When (CH3)3CNH2* → CH3C(CH2)(CH3)NH2* + H* on Ir(111) precovered with 2.9 CH2CHCH2/nm² (slab cell with a surface area of 1.03 nm²) is calculated with harmonic transition-state theory on RPBE//rev-vdW-DF2 (remark: may be too fast, as any rise to the separated fragments isn't counted; the reactant is unbound in this method, so this means little), the log10 of the forward rate constant in s⁻¹ (200 °C) is 2.8, the log10 of the forward rate constant in s⁻¹ (300 °C) is 4.5 and the log10 of the forward rate constant in s⁻¹ (400 °C) is 5.7.
When the Hg_Ga defect in gallium(III) nitride (GaN) (in the q = -1 charge state) is calculated with r2SCAN (remark: such values missed their lab check, which had only other elements), the initial-state Ga 2p binding-energy shift from the perfect crystal (mean over 11 atoms 3.2 Å from the defect's centre) is -0.48 eV.
We ran HSE06 on the (O_i + Ge_Si) complex in α-quartz silicon dioxide (space group No. 154) (ground-state configuration in each charge state) (remark: the supercell may bias an open shell's anisotropy; not checked against measurements) and found that its lowest principal value of the elastic dipole (positive if it expands the crystal) (charge -1, Fermi level at the valence band top) is 0.0 eV, its middle principal value of the elastic dipole (positive if it expands the crystal) (charge -1, Fermi level at the valence band top) is 1.3 eV and its highest principal value of the elastic dipole (positive if it expands the crystal) (charge -1, Fermi level at the valence band top) is 7.1 eV.
We ran r2SCAN on r2SCAN+rVV10 geometries on a surface Ti atom (bonded to 8 Si, and to Cl and W of the adsorbate; level with the adsorbate-free surface's top heavy atom; one of 2 alike) beside intact adsorbed WCl5 on bare C54-phase TiSi2(001) (surface concentration Γ = 0.64 nm⁻²) (remark: the thin slab distorts; the surface is metastable, as it has a lower form; at best metastable, as a reacted form is lower) and found that its Bader charge of Ti (ground state) is 1.36 e, its Bader charge of Ti (with the core hole, counting its charge) is 0.96 e, its local spin moment of Ti (ground state) is -0.06 μB and its local spin moment of Ti (with the core hole) is -1.93 μB.
When the Sn_Zr defect in zirconium diboride (ZrB2) (space group No. 191) (chemical potentials bounded by the elemental phases or spontaneous vacancy formation, competing compounds not considered) is calculated with r2SCAN (remark: not checked against measurements; may not be converged with the cell's size), the solution energy (Zr-rich, Sn from bulk Sn) is 6.68 eV and the solution energy (B-rich, Sn from bulk Sn) is 3.48 eV.
When an excess bromine atom in a-W2N (averaged over cells, excluding ZPE) is calculated with RPBE on rescaled r2SCAN geometries (remark: not checked against measurements; the glass itself settled at a saddle, which makes this unsure; an unconverged hop may be higher; leaves out a cell with no converged saddle; for H in metallic glasses such barriers are mostly above the measured ones; a learned potential made the glass), the activation energy of permeation (per atom, from Br2 gas) is 5.64 eV.
We ran r2SCAN+rVV10 on a neutral C atom on P's site in bare A face of InP(111) reconstructed with 2×2 periodicity (in-plane supercell area 1.80 nm²) (remark: this method missed its lab check; a carrier lies partly on the slab's underside) and found that its segregation energy from the sixth atomic layer to the second atomic layer (a threefold site) (negative if favourable) is 0.16 eV and its segregation energy from the sixth atomic layer to the fourth atomic layer (negative if favourable) is 0.11 eV.
When a parallel bilayer of GaSe-type AlS on PtS2 midway between AbC AbbA and AbC BccB stacking (atomic planes listed from the bottom, A/B/C for anions, layers strained to share one in-plane unit cell) is calculated with optB86b-vdW (remark: not checked against measurements), the energy relative to AbC AbbA stacking is 17.97 meV per unit cell, the interlayer spacing between the facing atomic planes is 3.169 Å and the electrostatic potential step (vacuum above minus below) is 171.8 mV.
We ran PBEsol on S substituting for Ni at the coincidence interface of Si-terminated NiSi2(111) with Si-terminated 3C-SiC(111) (interfacial solute density of one atom per 1.13 nm², 9:13 surface cells in coincidence at 13.9°, SiC side strained by 2.9% and 2.9%) (remark: not checked against measurements; an idealized interface, with no sites tried inside the SiC; the solute relaxes over 1 Å off that site) and found that its segregation energy from a substitutional site in bulk NiSi2 (negative if bound) (most stable site) is -1.71 eV.
We ran rev-vdW-DF2//r2SCAN+rVV10 on the reaction Y(NMe2)2* + F* → Y vacancy + YF(NMe2)2(g) at a top Y atom (originally bonded to 3 O and 3 F) on F-covered bixbyite Y2O3(111) with 3.1 F atoms per nm² (1.94 nm² slab cell) (remark: not checked against measurements; a state may be metastable) and found that its desorption energy of the etch product is 6.52 eV.
When an unsupported (100) nanosheet comprising 6 cationic layers of orthorhombic Pca21-Hf0.5Zr0.5O2 (c-axis polar, Hf and Zr planes alternating, 1×2 supercell, no adsorbates, 2 Nd replacing Hf plus 1 O vacancy per 51 Å² cell, dopants in the mid-film layers) is calculated with LDA on r2SCAN+rVV10 geometries (remark: not checked against measurements; the doped film is only metastable; its sign can depend on which middle layer the dopants took), the change on doping in the vacuum-level step (face with the higher vacuum level before doping minus face with the lower vacuum level before doping) is -0.48 eV.
We ran r2SCAN on r2SCAN+rVV10 geometries on a C atom (in CH3Al; bonded to 3 H and Al) of the adsorbed product of the step O-H* + O-AlMe2* → (O)2AlMe* + CH4 (earlier: AlMe3 monomer binds at O-H and loses Me as CH4) on amorphous Ta2O5 with 4.7 OH per nm² (coverage 0.79 per nm²) (remark: one small patch, and a learned potential made the glass; the surface is metastable, as it has a lower form; the product may have lower forms) and found that its Bader charge of C (ground state) is -0.72 e, its Bader charge of C (with the core hole, counting its charge) is -1.38 e and its adsorbate's gain of Bader electrons with the core hole (which overstates the charge transfer) is 0.12.
We ran r2SCAN on HSE06 geometries on the (Zr_Al + Ga_Al) complex in aluminum nitride (AlN) (charge 0, spin 1/2, about Cs symmetry, nucleus: N with 3 Al at 1.85 to 1.87 Å and 1 Zr at 2.14 Å, 2.14 Å from the atom with the most spin) (remark: in a test radical the isotropic part was over 25% off the all-electron value) and found that its isotropic ¹⁴N hyperfine coupling a is 1.71 MHz and its axial ¹⁴N hyperfine coupling b (A∥ = a + 2b) is 1.90 MHz.
We ran HSE06 on r2SCAN geometries on an O atom (bonded to 1 In, 1 Ga and 2 Zn; 3.28 Å from the defect) at interstitial H (charge -1; as H on metal; nearest metals Zn at 1.6 Å, Zn at 1.8 Å, In at 2.6 Å, Ga at 3.1 Å and Ga at 3.4 Å) in amorphous In-Ga-Zn-O (In:Ga:Zn = 2:3:1) (remark: such values missed their lab check; a learned potential made the glass; usually not the lowest form at this charge; includes a lasting rearrangement of the glass) and found that its quadrupole coupling C_Q of ¹⁷O is 2.53 MHz.
We ran r2SCAN on r2SCAN+rVV10 geometries on a Si atom (in C4H12NSi; bonded to 2 H and N, and to O of the surface) of the adsorbed product of the step SiH2(NEt2)2 → SiH2(NEt2)* + NEt2* on clean m-HfO2(-111) (surface concentration Γ = 0.76 nm⁻²) (remark: the product may have lower forms) and found that its Bader charge of Si (ground state) is 2.88 e, its Bader charge of Si (with the core hole, counting its charge) is 2.45 e and its adsorbate's gain of Bader electrons with the core hole (which overstates the charge transfer) is 0.29.
We ran RPBE on Si dangling bond (two Si and one O back bonds) near the interface of Hf0.5Zr0.5O2 on Si(001) with a SiO2 interlayer (0.5 Å into the Si from interface 4, the lower (001) face of Si against SiO2, total charge 0, reaction: Si• + H2 → Si-H + H) (remark: one path at one site in one model; the same calculation in HSE06 missed its lab check) and found that its reaction energy from separated reactants to separated products is 1.09 eV.
We ran r2SCAN+rVV10 on a single bismuth atom on the (0001) face of zirconium (remark: this method missed its lab check on metal adatoms; the slab's magnetism may be an artefact) and found that its adsorption energy from the free atom (negative if bound) is -4.143 eV.
When the reaction SiHCl3* → SiHCl2* + Cl* on Si-terminated MnP-type RhSi(011) (axes b < a < c) precovered with 12.6 Si per nm² (1.58 nm² cell) is calculated with rev-vdW-DF2 (remark: this method missed its lab check on clean surfaces' barriers; the search may have missed a lower arrangement of the layer; the saddle is mainly another motion than the bond's breaking), the activation barrier from the adsorbed reactant is 0.42 eV and the energy of the transition state relative to the gas-phase reactant is -0.03 eV.
We ran LDA on r2SCAN+rVV10 geometries on a shorted capacitor of polar (Pca21) HfO2 (001) between RhAl(110) electrodes (8 cation planes thick, CsCl-type RhAl strained to fit the film, abrupt single-domain model, polarization counted from cubic fluorite, polarized from bottom to top, with one O moved from the film's outermost layer into the electrode at the bottom interface, one per 79 Å², neutral cell) (remark: the same calculation in r2SCAN+rVV10 missed its lab check; an electrode reconstructed) and found that its energy to move that O into the electrode is 1.74 eV.
When the Pd_i defect in silicon carbodiimide nitride (Si2CN4) (space group No. 41) is calculated with HSE06 (remark: a lower state may be missing; this method missed its lab check), the highest stable charge is 2 e and the lowest stable charge is -2 e.
We ran HSE06 on F on C's site next to Ga on Si's site in 4H-SiC (space group P63mc) (4H polytype, charge +1, spin 1/2, on the hexagonal site of Si and the quasi-cubic site of C, about C1 symmetry, nucleus: Si with 4 C at 1.84 to 1.90 Å, 3.14 Å from the atom with the most spin) (remark: this charge is never the stable one) and found that its net spin on the atom (in its Voronoi cell) is 0.016 electrons, its net s spin on the atom (in its PAW sphere) is 0.009 electrons, its net p spin on the atom (in its PAW sphere) is 0.003 electrons and its net d spin on the atom (in its PAW sphere) is 0.001 electrons.
When a single Pt adatom on Au(100) is calculated with r2SCAN+rVV10, the energy change on exchange with a surface atom is -0.438 eV.
When fcc Cu Σ5 (210)[001] symmetric tilt GB with C on an interstitial site (uniaxial tensile strain along the GB normal at 0 K with fixed transverse dimensions, one carbon atom per 0.14 nm² of GB, bicrystal of 30 sites, 3.6 Å wide at its narrowest, 12 Å between GBs) is calculated with r2SCAN (remark: not checked against measurements; usually a few % past an instability), the ideal tensile strength (the highest normal stress) is 20.7 GPa.
We ran HSE06 on the Fe_Mg defect in magnesia (MgO) (charge +2, spin 2, about D4h symmetry, nucleus: Mg with 6 O at 2.05 to 2.16 Å, 3.01 Å from the atom with the most spin, mean of 8 alike) (remark: the isotropic part lacks core polarization) and found that its principal ²⁵Mg hyperfine value (smallest in size) is 0.00 MHz, its principal ²⁵Mg hyperfine value (middle in size) is 0.02 MHz and its principal ²⁵Mg hyperfine value (largest in size) is -0.53 MHz.
We ran rev-vdW-DF2 on the reaction AlBrI2* → AlBrI* + I* on Al-terminated D023-ZrAl3(110) (remark: this method puts whole depositions too far uphill) and found that its reaction energy (each species adsorbed separately) is -0.17 eV.
We ran PBEsol ΔSCF on r2SCAN+rVV10 geometries on an In atom (bonded to Cl, and to Si of the surface) of intact adsorbed InCl3 on NiSi(010) (clean surface, Pnma indexing, b = shortest axis) (surface concentration Γ = 0.89 nm⁻²) (remark: its lab check passed, but had no case like this; the thin slab distorts; the surface is metastable, as it has a lower form; partly dissociated, with a bond stretched by over 18%; its calibration, in a metal, may not carry over; at best metastable, as a reacted form is lower) and found that its core-level In 3d5/2 binding energy (from the Fermi level, calibrated to one measured line) is 444.34 eV.
We ran collision-limit rate theory on PW6B95-D3(BJ)//ωB97X-D3(BJ) on the gas-phase ligand-exchange reaction SnCl2 + In(CH3)3 → Sn(CH3)Cl + In(CH3)2Cl (remark: not checked against measurements; no saddle was found, and the real rate may be far lower) and found that its log10 of an upper bound on the rate constant in cm³ molecule⁻¹ s⁻¹ (100 °C, high-pressure limit) is -9.7, its log10 of an upper bound on the rate constant in cm³ molecule⁻¹ s⁻¹ (200 °C, high-pressure limit) is -9.7, its log10 of an upper bound on the rate constant in cm³ molecule⁻¹ s⁻¹ (300 °C, high-pressure limit) is -9.7 and its log10 of an upper bound on the rate constant in cm³ molecule⁻¹ s⁻¹ (400 °C, high-pressure limit) is -9.7.
We ran RPBE on a C dangling bond (backed by three Si, a C adatom over a second-layer C) near the interface of SiO2 on the polar faces of 4H-SiC (model 2) (0.5 Å into the amorphous SiO2 from interface 1, the Si face, (0001), of 4H-SiC against SiO2, total charge 0, reaction: C• + H2 → C-H + H) (remark: one path at one site in one model; the released atom ends up bonded, not free; the same calculation in HSE06 missed its lab check) and found that its forward barrier is 0.15 eV, its reverse barrier is 2.56 eV and its reaction energy (final less initial state) is -2.41 eV.
We ran r2SCAN on an In atom (bonded to 6 O; 3.75 Å from the defect) at an O vacancy holding one H (charge +1; as H on metal; the missing O was bonded to 2 Ga and 1 Zn; nearest metals Ga at 1.8 Å, Zn at 1.9 Å, Ga at 2.8 Å, Ga at 3.2 Å and In at 3.5 Å) in amorphous In-Ga-Zn-O (In:Ga:Zn = 10:1:1) (remark: not checked against measurements; a learned potential made the glass; without the cell's charged background, about 0.2 eV higher per unit of positive charge; with the core hole its sign may differ) and found that its initial-state In 1s binding-energy shift (relative to its element's mean in the defect-free film) is -0.82 eV and its initial-state In 1s binding-energy shift (relative to the same atom without the defect) is 0.05 eV.
When an extra Ir atom in amorphous GeSe (Fermi level at mid-gap) is calculated with PBEsol on r2SCAN geometries (remark: not checked against measurements; a learned potential made the glass), the most stable charge state is 1 e.
We ran binary-encounter-Bethe (BEB) theory on G0W0 levels//ωB97X-D3(BJ) on gaseous NiCl2(NH3) (name: amminedichloronickel) (remark: not checked against measurements) and found that its total electron-impact ionization cross section at 100 eV is 13.0 Å², its total electron-impact ionization cross section at 200 eV is 10.8 Å², its total electron-impact ionization cross section at 500 eV is 6.74 Å² and its total electron-impact ionization cross section at 1000 eV is 4.21 Å².
We ran rev-vdW-DF2 on the reaction CoCp(CO)2* → Co(cyclo[CCHCHCHCH])(CO)2* + H* on Co/Si-terminated CoSi(100) precovered with 5.1 CH3 per nm² (slab cell with a surface area of 1.56 nm²) and found that its C-H distance in the transition state (breaking bond) is 1.49 Å, its magnitude of the transition state's imaginary frequency (rigid slab) is 533 cm-1, its net Bader charge on the adsorbate in the transition state is -0.59 e and its zero-point correction to the forward barrier is -0.15 eV.